Calculated properties

Nb5Cu3 (P4/mmm) / BEEF-vdW / mean density of states in a window of roughly ±0.2 eV centred on E_F 0.894 states/eV per atom